* ScAuO2 [R-3m], +3% biaxial strain in the (0001) plane: r²SCAN (0001) out-of-plane strain -1.742 %